Simulation summary

Formula & Space group & Theory & Permittivity at 633 nm (ε1) & Permittivity at 633 nm (ε2) \\
\hline
monoclinic AsP & No. 10 & r2SCAN+rVV10 & 15 & 9.9 \\
Hf10NiSnSb4 & I422 & r2SCAN & -2.0 & 16 \\
ScMgHfFe & P4mm & r2SCAN & 0.41 & 20 \\
Y2Rh5AgGe2 & P4/mbm & r2SCAN & -4.4 & 25 \\
orthorhombic Zn3Au4Cu4 & No. 71 & r2SCAN & -16 & 5.7 \\
monoclinic AlInHf4 & No. 12 & r2SCAN & 0.96 & 22 \\
rhombohedral In4Pd2NiSr & No. 166 & r2SCAN & -5.3 & 13 \\
orthorhombic SnCa & No. 63 & r2SCAN & 17 & 15 \\
tetragonal CuIrY2 & No. 123 & r2SCAN & -1.8 & 12 \\
trigonal Pt2BiO6 & No. 162 & r2SCAN & 6.6 & 0.85 \\
tetragonal Ni2FeTi3 & No. 123 & r2SCAN & 5.9 & 16 \\
LaYMg2 & P4/mmm & r2SCAN & -7.4 & 18 \\
monoclinic Zn2Ag4Sr3 & No. 12 & r2SCAN & -9.6 & 10 \\
orthorhombic Sn7NiLa3 & No. 38 & r2SCAN & -1.7 & 21 \\
La3Ni2PtZn3 & P-62m & r2SCAN & -3.6 & 16 \\
monoclinic Au2Sr2Sb & No. 12 & r2SCAN+rVV10 & 6.1 & 13 \\